Calculated properties

Li2PbGe [Fm-3m] / r2SCAN+rVV10 / formation energy from the elements: -0.2 eV per atom